{"formula": "MoOI2* dissociation to MoOI* + I* on O/Mo(110) with 10.7 O atoms/nm²", "case": "supercell area of 1.12 nm²", "xc": "harmonic transition-state theory on r²SCAN+rVV10//rev-vdW-DF2", "remark": "the same calculation in rev-vdW-DF2 missed its lab check on clean surfaces' barriers; the layer rearranges into a higher form than its reference, and a lower one may exist; the layer has a lower arrangement that the search missed; the barrier may be too high, as the path starts above the reactants' lowest state; no saddle, and the path may rise further", "log10 of the reverse rate constant in s⁻¹ at 300 °C, per site at unit coverages": -10.3}